crystal; symmetry; case; functional; result
TiTaMo4; P2/m; +1.5% biaxial strain in the (001) plane; DFT-PBE; "density of states within about 0.2 eV of the Fermi level 0.801 states/eV per atom; energy relative to the unstrained cell 6.672 meV/atom; mean in-plane stress, positive in tension 4.596 GPa"
Cu2Sc; I4/mmm; -; DFT (r2SCAN); "density of states within about 0.2 eV of the Fermi level 0.353 states/eV per atom; mean Fermi velocity 5.391 10⁵ m/s"
ordered PbGe0.25Sn0.75; Cm; -; DFT (r2SCAN); density of states within about 0.2 eV of the Fermi level 0.149 states/eV per atom
Co2RbAs2; I4/mmm; on the lattice of CsCo2As2; MS2; density of states within about 0.2 eV of the Fermi level 0.373 states/eV per atom